| crystal | symmetry | theory | remark | lowest optical phonon at the zone centre (negative if imaginary) [cm⁻¹] |
|---|---|---|---|---|
| MnFe₂Ge | Fm-3m, No. 225 | SevenNet-0 (machine-learned potential) | not the ground state | 161.4 |